Simulation summary

According to a collision-limit estimate on ωB97M-V//PBE0-D3(BJ), the gas-phase reaction AlH2Me → AlHMe + H (remark: not checked against measurements) has a log10 of an upper bound on the high-pressure rate constant in s⁻¹ at 200 °C of -23.3, a log10 of an upper bound on the high-pressure rate constant in s⁻¹ at 300 °C of -16.3 and a log10 of an upper bound on the high-pressure rate constant in s⁻¹ at 400 °C of -11.4. At the RPBE//rev-vdW-DF2 level, the reaction Ir(MeCp)(chd)* → Ir(cyclo[C(CH2)CHCHCHCH])(chd)* + H* on Ir(211) precovered with 5.5 H per nm² (1.82 nm² cell, chd: 1,3-cyclohexadiene) (remark: it binds differently on the clean surface) shows a ΔE<sub>TS</sub> relative to the clean surface (gas-phase reference for both) of 0.81 eV. At the HSE06 level, the Mn<sub>Zr</sub> defect in m-ZrO<sub>2</sub> (charge +2, spin 1/2, about C1 symmetry, nucleus: Zr with 7 O at 2.03 to 2.33 Å, 3.94 Å from the atom with the most spin) (remark: hardly checked against measurements for such a metal; the ground state is unsure; may be spin-contaminated; the isotropic part lacks core polarization) shows a ⁹¹Zr dipolar hyperfine term T (A∥ = a<sub>iso</sub> + 2T) of -1.07 MHz. At the r2SCAN+rVV10 level, a shorted capacitor of wurtzite Al0.67Sc0.33N (0001) between Pt(111) electrodes (8 cation planes thick, ordered alloy with zigzag chains of the rarer cation, fcc Pt strained to fit the film, single domain, with 1/3 O added for each outermost cation at its top interface, polarized away from the top interface, planes counted from the interface that the polarization points away from) (remark: not checked against measurements; an interface reacted) shows a N(E<sub>F</sub>) in cation plane 1 of 0.018 per eV per cation, a N(E<sub>F</sub>) in cation plane 2 of 0.0017 per eV per cation, a N(E<sub>F</sub>) in cation plane 3 of 0.00018 per eV per cation, a N(E<sub>F</sub>) in cation plane 4 of 4.4e-05 per eV per cation, a N(E<sub>F</sub>) in cation plane 5 of 0.00027 per eV per cation and a N(E<sub>F</sub>) in cation plane 6 of 0.00069 per eV per cation. At the r2SCAN with HSE06 band edges level, Cl on P's site in InAl3P4 [P-43m] (an ordered alloy, with the pure elements as reservoirs) (remark: not checked against measurements) shows a formation energy (E<sub>F</sub> = E<sub>g</sub>/2) of 0.69 eV and a defect charge state q (E<sub>F</sub> at midgap) of 2 e. At the r2SCAN ΔSCF on r2SCAN+rVV10 geometries level, a surface O atom (bonded to H and 2 La, and to Ti of the adsorbate; 0.1 Å above the adsorbate-free surface's top heavy atom) beside the adsorbed product of the step O-Ti(NMe2)3* + H2O → O-Ti(NMe2)2(OH)* + HNMe2 (earlier: Ti(NMe2)4 binds at O-H and loses NMe2 as HNMe2) on hydroxylated hexagonal La2O3(0001), with 10.0 OH per nm² (coverage 0.83 per nm²) (remark: its lab check passed, but had no case like this; one of several forms of this termination; the surface is metastable, as it has a lower form; the product may have lower forms; a little less sure, as it converged slowly) shows an O 1s core-level binding energy (CLBE, from the surface's pre-adsorption vacuum level, aligned to one measured peak) of 534.69 eV. At the r²SCAN level, N on Si's site with added H near the interface of SiO2 on Si0.75Ge0.25(001) strained to Si (8.1 angstroms inside the Si<sub>0.75</sub>Ge<sub>0.25</sub> from interface 1) (remark: one site in one model; shallow levels aren't counted; the passivant doesn't stay bonded at the defect) shows a thermodynamically stable charge state for all Fermi levels in the Si<sub>0.75</sub>Ge<sub>0.25</sub> gap of 0.00 e. According to DD-r2SCAN, an O<sub>As</sub>-V<sub>Ga</sub> pair in ZB GaAs (total spin moment of 1 μB in the -1 charge state and 0 μB in the -2 charge state) (remark: such barriers missed their lab check, and real ones can be far lower) has a classical e⁻ capture barrier (CCD curve crossing, q<sub>initial</sub> = -1) of 0.28 eV, a Marcus activation energy for electron capture by the defect in charge state -1 of 0.60 eV and a Marcus barrier height for hole trapping at the defect with charge -2 of 0.16 eV.